Simulation summary

- amorphous InGaZnO4 of low density (5.24 g/cm³), In atom (bonded to 4 O; 2.68 Å from the defect) at an O vacancy holding two H (charge +2; as one H on metal and a hydroxyl; the missing O was bonded to 2 Ga and 1 Zn; nearest metals Ga at 1.9 Å, Ga at 1.9 Å, Zn at 2.6 Å, In at 3.6 Å and Ga at 3.8 Å): r2SCAN meta-GGA (remark: not checked against measurements; a learned potential made the glass; without the cell's charged background, about 0.2 eV higher per unit of positive charge; with the core hole its sign may differ) In 1s binding energy shift in the initial-state approximation, relative to the In mean in the pristine film 0.51 eV, initial-state ΔBE(In 1s) vs. the same atom without the defect 0.19 eV
- a-InGaZnO (In:Ga:Zn = 4:2:3), In atom (with a share of the trapped electrons; neighbours O at 2.09, 2.27 and 2.37 Å; nearest metal Zn at 2.74 Å; 2.63 Å from the defect) at interstitial H (charge -1; as a hydroxyl; nearest metals Zn at 2.5 Å, Zn at 2.5 Å, In at 2.6 Å, In at 2.9 Å and In at 3.0 Å): r2SCAN meta-GGA (remark: not checked against measurements; a learned potential made the glass; it may ionize in a larger cell; metals trap two of the electrons, and in HSE06 such forms are almost never as stable as charge +1; without the cell's charged background, about 0.2 eV higher per unit of positive charge; with the core hole its sign may differ) In 1s binding energy shift in the initial-state approximation, relative to the In mean in the pristine film 0.29 eV, initial-state ΔBE(In 1s) vs. the same atom without the defect 0.20 eV
- a-InGaZnO (In:Ga:Zn = 4:1:1), In atom (bonded to 6 O; 3.60 Å from the defect) at interstitial H (charge -1; as H on metal; nearest metals In at 1.9 Å, In at 2.1 Å, In at 2.9 Å, In at 3.0 Å and Zn at 3.4 Å): r2SCAN meta-GGA (remark: not checked against measurements; a learned potential made the glass; usually not the lowest form at this charge; without the cell's charged background, about 0.2 eV higher per unit of positive charge; with the core hole its sign may differ) In 1s binding energy shift in the initial-state approximation, relative to the In mean in the pristine film -0.08 eV, initial-state ΔBE(In 1s) vs. the same atom without the defect -0.46 eV
- a-InGaZnO (In:Ga:Zn = 5:1:6), In atom (bonded to 5 O; 2.68 Å from the defect) at interstitial H (charge +1; as a hydroxyl; nearest metals Zn at 2.5 Å, Zn at 2.6 Å, In at 2.7 Å, In at 3.0 Å and Zn at 3.3 Å): r2SCAN meta-GGA (remark: not checked against measurements; a learned potential made the glass; without the cell's charged background, about 0.2 eV higher per unit of positive charge; with the core hole its sign may differ) In 1s binding energy shift in the initial-state approximation, relative to the In mean in the pristine film -0.06 eV, initial-state ΔBE(In 1s) vs. the same atom without the defect -0.11 eV
- a-InGaZnO (In:Ga:Zn = 2:2:1), In atom (bonded to 6 O; 3.49 Å from the defect) at interstitial H (charge +1; as a hydroxyl; nearest metals In at 2.3 Å, Ga at 2.6 Å, In at 2.6 Å, In at 2.7 Å and Ga at 2.9 Å): r2SCAN meta-GGA (remark: not checked against measurements; a learned potential made the glass; without the cell's charged background, about 0.2 eV higher per unit of positive charge; with the core hole its sign may differ) In 1s binding energy shift in the initial-state approximation, relative to the In mean in the pristine film -0.06 eV, initial-state ΔBE(In 1s) vs. the same atom without the defect 0.00 eV
- amorphous In-Ga-Zn oxide (In:Ga:Zn = 2:1:3), In atom (bonded to 6 O; 3.62 Å from the defect) at an O vacancy (charge 0; the missing O was bonded to 1 In and 2 Zn; nearest metals In at 1.2 Å, Zn at 2.3 Å, Zn at 2.4 Å, In at 3.0 Å and Zn at 3.1 Å): r2SCAN meta-GGA (remark: not checked against measurements; a learned potential made the glass; includes a lasting rearrangement of the glass; with the core hole its sign may differ) In 1s binding energy shift in the initial-state approximation, relative to the In mean in the pristine film 0.14 eV, initial-state ΔBE(In 1s) vs. the same atom without the defect 0.32 eV
- a-InGaZnO (In:Ga:Zn = 1:3:2), In atom (with a share of the trapped electrons; neighbours O at 2.08, 2.16, 2.24 and 2.35 Å; nearest metal Ga at 2.70 Å; 2.13 Å from the defect) at an O vacancy holding one H (charge -1; as H on metal; the missing O was bonded to 3 Ga; nearest metals Ga at 1.4 Å, In at 2.1 Å, Zn at 2.4 Å, Ga at 3.3 Å and Ga at 3.4 Å): r2SCAN meta-GGA (remark: not checked against measurements; a learned potential made the glass; metals trap two of the electrons, and in HSE06 such forms are almost never as stable as charge +1; without the cell's charged background, about 0.2 eV higher per unit of positive charge; with the core hole its sign may differ) In 1s binding energy shift in the initial-state approximation, relative to the In mean in the pristine film 0.20 eV, initial-state ΔBE(In 1s) vs. the same atom without the defect 0.02 eV
- amorphous In-Ga-Zn oxide (In:Ga:Zn = 2:1:2), In atom (bonded to 6 O; 3.41 Å from the defect) at interstitial H (charge +1; as a hydroxyl; nearest metals Ga at 2.3 Å, Zn at 2.5 Å, In at 2.5 Å, Ga at 2.6 Å and Zn at 2.9 Å): r2SCAN meta-GGA (remark: not checked against measurements; a learned potential made the glass; without the cell's charged background, about 0.2 eV higher per unit of positive charge; with the core hole its sign may differ) In 1s binding energy shift in the initial-state approximation, relative to the In mean in the pristine film 0.10 eV, initial-state ΔBE(In 1s) vs. the same atom without the defect 0.06 eV
- indium zinc oxide (amorphous, 2 In per 1 Zn), In atom (bonded to 6 O; 2.60 Å from the defect) at interstitial H (charge +1; as a hydroxyl; nearest metals In at 2.6 Å, In at 2.6 Å, Zn at 2.7 Å, Zn at 2.8 Å and Zn at 3.0 Å): r2SCAN meta-GGA (remark: not checked against measurements; a learned potential made the glass; includes a lasting rearrangement of the glass; without the cell's charged background, about 0.2 eV higher per unit of positive charge; with the core hole its sign may differ) In 1s binding energy shift in the initial-state approximation, relative to the In mean in the pristine film 0.36 eV, initial-state ΔBE(In 1s) vs. the same atom without the defect 0.27 eV
- amorphous In-Ga-Zn oxide (In:Ga:Zn = 5:1:3), In atom (bonded to 5 O; to 4 O without the defect; 3.47 Å from the defect) at an O vacancy (charge +2; the missing O was bonded to 1 Ga and 2 Zn; nearest metals Zn at 2.4 Å, Ga at 2.5 Å, Zn at 2.7 Å, Zn at 3.0 Å and Zn at 3.4 Å): r2SCAN meta-GGA (remark: not checked against measurements; a learned potential made the glass; includes a lasting rearrangement of the glass; without the cell's charged background, about 0.2 eV higher per unit of positive charge; with the core hole its sign may differ) In 1s binding energy shift in the initial-state approximation, relative to the In mean in the pristine film 0.16 eV, initial-state ΔBE(In 1s) vs. the same atom without the defect -0.16 eV
- a-InGaZnO (In:Ga:Zn = 1:1:2), In atom (with a share of the trapped electrons; neighbours O at 2.10, 2.10, 2.19 and 2.21 Å; nearest metal In at 2.78 Å; 2.6 Å from the defect) at an O vacancy holding one H (charge -1; as H on metal; the missing O was bonded to 3 In and 1 Zn; nearest metals Zn at 1.9 Å, In at 2.2 Å, In at 2.6 Å, In at 3.1 Å and Zn at 3.7 Å): r2SCAN meta-GGA (remark: not checked against measurements; a learned potential made the glass; metals trap two of the electrons, and in HSE06 such forms are almost never as stable as charge +1; includes a lasting rearrangement of the glass; without the cell's charged background, about 0.2 eV higher per unit of positive charge; with the core hole its sign may differ) In 1s binding energy shift in the initial-state approximation, relative to the In mean in the pristine film 0.42 eV, initial-state ΔBE(In 1s) vs. the same atom without the defect 0.02 eV
- amorphous In-Ga-Zn oxide (In:Ga:Zn = 3:1:1), In atom (bonded to 6 O; 3.53 Å from the defect) at an O vacancy holding one H (charge -1; as H on metal; the missing O was bonded to 2 In and 1 Ga; nearest metals Ga at 1.9 Å, In at 2.2 Å, In at 2.5 Å, In at 3.5 Å and In at 3.7 Å): r2SCAN meta-GGA (remark: not checked against measurements; a learned potential made the glass; it may ionize in a larger cell; metals trap two of the electrons, and in HSE06 such forms are almost never as stable as charge +1; without the cell's charged background, about 0.2 eV higher per unit of positive charge; with the core hole its sign may differ) In 1s binding energy shift in the initial-state approximation, relative to the In mean in the pristine film -0.19 eV, initial-state ΔBE(In 1s) vs. the same atom without the defect -0.11 eV
- indium gallium oxide (amorphous, 3 In per 1 Ga), In atom (neighbours O at 2.03, 2.11, 2.15 and 2.27 Å; H at 1.83 Å; nearest metal Ga at 3.04 Å; 1.83 Å from the defect) at interstitial H (charge -1; as H on metal; nearest metals In at 1.8 Å, In at 2.0 Å, Ga at 2.4 Å, In at 2.9 Å and In at 3.5 Å): r2SCAN meta-GGA (remark: not checked against measurements; a learned potential made the glass; usually not the lowest form at this charge; includes a lasting rearrangement of the glass; without the cell's charged background, about 0.2 eV higher per unit of positive charge; with the core hole its sign may differ) In 1s binding energy shift in the initial-state approximation, relative to the In mean in the pristine film 0.28 eV, initial-state ΔBE(In 1s) vs. the same atom without the defect -0.19 eV
- a-InGaZnO (In:Ga:Zn = 10:1:1), In atom (neighbours O at 2.05, 2.15, 2.16 and 2.18 Å; H at 1.84 Å; nearest metal In at 3.21 Å; 1.84 Å from the defect) at interstitial H (charge -1; as H on metal; nearest metals In at 1.8 Å, In at 1.9 Å, Ga at 3.1 Å, Ga at 3.3 Å and In at 3.3 Å): r2SCAN meta-GGA (remark: not checked against measurements; a learned potential made the glass; usually not the lowest form at this charge; includes a lasting rearrangement of the glass; without the cell's charged background, about 0.2 eV higher per unit of positive charge; with the core hole its sign may differ) In 1s binding energy shift in the initial-state approximation, relative to the In mean in the pristine film -0.03 eV, initial-state ΔBE(In 1s) vs. the same atom without the defect 0.01 eV
- amorphous In-Ga-Zn oxide (In:Ga:Zn = 2:1:1), In atom (bonded to 6 O; 2.62 Å from the defect) at interstitial H (charge -1; as a hydroxyl; nearest metals In at 2.6 Å, Zn at 2.6 Å, In at 2.6 Å, In at 2.6 Å and Zn at 2.7 Å): r2SCAN meta-GGA (remark: not checked against measurements; a learned potential made the glass; it may ionize in a larger cell; metals trap two of the electrons, and in HSE06 such forms are almost never as stable as charge +1; without the cell's charged background, about 0.2 eV higher per unit of positive charge; with the core hole its sign may differ) In 1s binding energy shift in the initial-state approximation, relative to the In mean in the pristine film -0.05 eV, initial-state ΔBE(In 1s) vs. the same atom without the defect 0.04 eV
- a-InGaZnO (In:Ga:Zn = 3:1:2), In atom (bonded to 6 O; to 7 O without the defect; 2.47 Å from the defect) at an O vacancy holding one H (charge +1; as H on metal; the missing O was bonded to 2 In, 1 Ga and 1 Zn; nearest metals Zn at 2.0 Å, In at 2.1 Å, Ga at 2.3 Å, In at 2.5 Å and Zn at 3.2 Å): r2SCAN meta-GGA (remark: not checked against measurements; a learned potential made the glass; without the cell's charged background, about 0.2 eV higher per unit of positive charge; with the core hole its sign may differ) In 1s binding energy shift in the initial-state approximation, relative to the In mean in the pristine film 0.42 eV, initial-state ΔBE(In 1s) vs. the same atom without the defect 0.29 eV
- indium zinc oxide (amorphous, 1 In per 1 Zn), In atom (bonded to 5 O; 3.49 Å from the defect) at an O vacancy holding one H (charge +1; as H on metal; the missing O was bonded to 3 In and 1 Zn; nearest metals In at 2.0 Å, In at 2.3 Å, In at 2.5 Å, Zn at 2.6 Å and Zn at 2.6 Å): r2SCAN meta-GGA (remark: not checked against measurements; a learned potential made the glass; without the cell's charged background, about 0.2 eV higher per unit of positive charge; with the core hole its sign may differ) In 1s binding energy shift in the initial-state approximation, relative to the In mean in the pristine film 0.13 eV, initial-state ΔBE(In 1s) vs. the same atom without the defect -0.19 eV
- a-InGaZnO (In:Ga:Zn = 3:2:1), In atom (bonded to 5 O; to 6 O without the defect; 2.34 Å from the defect) at an O vacancy (charge +2; the missing O was bonded to 3 In and 1 Ga; nearest metals Ga at 2.1 Å, In at 2.3 Å, In at 2.4 Å, In at 2.8 Å and Zn at 2.9 Å): r2SCAN meta-GGA (remark: not checked against measurements; a learned potential made the glass; includes a lasting rearrangement of the glass; without the cell's charged background, about 0.2 eV higher per unit of positive charge; with the core hole its sign may differ) In 1s binding energy shift in the initial-state approximation, relative to the In mean in the pristine film -0.25 eV, initial-state ΔBE(In 1s) vs. the same atom without the defect 0.36 eV
- am-In2O3, In atom (bonded to 6 O; 2.53 Å from the defect) at an O vacancy holding two H (charge +2; as one H on metal and a hydroxyl; the missing O was bonded to 4 In; nearest metals In at 2.0 Å, In at 2.1 Å, In at 2.7 Å, In at 2.8 Å and In at 3.8 Å): r2SCAN meta-GGA (remark: not checked against measurements; a learned potential made the glass; without the cell's charged background, about 0.2 eV higher per unit of positive charge; with the core hole its sign may differ) In 1s binding energy shift in the initial-state approximation, relative to the In mean in the pristine film 0.44 eV, initial-state ΔBE(In 1s) vs. the same atom without the defect 0.43 eV
- a-InGaZnO (In:Ga:Zn = 2:3:1), In atom (with a share of the trapped electrons; neighbours O at 2.14, 2.16, 2.17 and 2.28 Å; nearest metal In at 2.95 Å; 1.53 Å from the defect) at an O vacancy holding one H (charge -1; as H on metal; the missing O was bonded to 2 In, 1 Ga and 1 Zn; nearest metals In at 1.5 Å, In at 1.8 Å, In at 2.6 Å, In at 2.8 Å and Ga at 3.4 Å): r2SCAN meta-GGA (remark: not checked against measurements; a learned potential made the glass; metals trap two of the electrons, and in HSE06 such forms are almost never as stable as charge +1; without the cell's charged background, about 0.2 eV higher per unit of positive charge; with the core hole its sign may differ) In 1s binding energy shift in the initial-state approximation, relative to the In mean in the pristine film 0.23 eV, initial-state ΔBE(In 1s) vs. the same atom without the defect 0.62 eV